| compound | symmetry | functional | average atomic basin volume of potassium from Bader analysis [Å³] | average atomic basin volume of hydrogen from Bader analysis [Å³] | average atomic basin volume of boron from Bader analysis [Å³] | average atomic basin volume of carbon from Bader analysis [Å³] | average atomic basin volume of oxygen from Bader analysis [Å³] |
|---|---|---|---|---|---|---|---|
| K2[B(OH)3](C2O4) | Pnma | r2SCAN+rVV10 | 18.8 | 1.6 | 1.6 | 5.2 | 17.3 |